According to rVV10, the point defect Cl_S in TlCuS (thallium copper sulfide) (P4/nmm) (on 1 of 8 sublattice sites) has a calculated maximum gap around the Fermi energy of 0.219 eV and a calculated energy separation between the highest filled and lowest empty states of 0.000 eV.
At the GGA-PBEsol level, the point defect Nb_V in V-Ni compound V3Ni (Pm-3n) (on 1 of 24 sublattice sites) shows a substitutional energy of 0.4 eV.
According to HSE, the point defect Ga_Al in La2Ni4AlP3 (lanthanum nickel aluminum phosphide) (P-4m2) (on 1 of 4 sublattice sites) has a D(E) averaged from about 0.4 eV below to about 0.4 eV above EF of 0.370 states/eV per atom.
At the optB86b-vdW level, KIrS2 (R-3m) (remark: doubtful: it includes the strain energy of another functional's geometry) shows an enthalpy of formation of -0.9 eV atom⁻¹.
According to GGA-PBEsol, the point defect Hg_Tl in a sheet of CaTlI3 (calcium thallium iodide) (on 1 of 6 sublattice sites) (remark: doubtful) has an electron affinity χ of 4.9 eV.
According to r²SCAN, In3AlGaPAs4 (C2) has a direction-averaged hole mass mh (harmonic mean) of 0.132 m_0 and a formation energy referenced to the Imm2 phases of In3Al2PAs4 and In3Ga2PAs4 of 0.962 meV/atom.
At the GGA-PBEsol level, the neutral point defect V_Ca in Sr2CaSbBr3 (P4/mmm) (28-atom simulation cell) (remark: doubtful: the moment doesn't fit the electron count, so bands are partly filled on this k-mesh) shows a total spin moment per cell of 1.176 μB and a largest atomic spin magnetic moment of 0.238 μB.
According to TASK, the Ca-La-In compound CaLa2In (P4/mmm) has a D(E) averaged from about 0.4 eV below to about 0.4 eV above EF of 0.763 states/eV per atom.
At the r²SCAN level, a neutral Mn vacancy (next to 6 Mn) in Nb3Mn8Si (P3m1) (36-atom cell, from the pure elements) (remark: doubtful) shows a defect formation energy of 1.0 eV.
According to GGA-PBEsol, B substituting for Zn (site 2 of 3) in Zn3S2Se (P21) (1 in 12) (remark: doubtful) has a total spin moment per cell of 0.216 μB and a largest atomic spin magnetic moment of 0.036 μB.
According to r²SCAN, Ga2Al4P5Se (Cm) (close dopant pair) has a length of lattice vector a of 13.57 Å, a b-axis length of 7.787 Å, a lattice constant c of 11.67 Å and a shortest Se–Se distance of 3.944 Å.
At the GGA-PBEsol level, Fe substituting for Al (next to 9 Al and 3 Mn) in Mn5Al8 (R3m) (1 in 16) shows a substitutional energy of -1.5 eV.
According to DFT-LDA, CsRbO2Cl (010) (Cm) (slab thickness = 4.9 Å) has a vacuum work function of 4.0 eV.
According to DFT-LDA, the neutral point defect V_Ga (8-fold site) in Mg-Ga compound Mg2Ga5 (I4/mmm) (28-atom simulation cell) has a D(E) averaged from about 0.4 eV below to about 0.4 eV above EF of 0.318 states/eV per atom.
According to r²SCAN, the (110) facet of Nb-W-Mo compound Nb2WMo6 (C2/m) (slab thickness = 8.4 Å) has a surface energy γ of 3.3 J/m2.
According to DD-RSH-CAM, the point defect Br_S (site 1 of 7) in Hf2Zr2S7Se (P3m1) (on 1 of 28 sublattice sites) has a calculated energy separation between the highest filled and lowest empty states of 0.000 eV.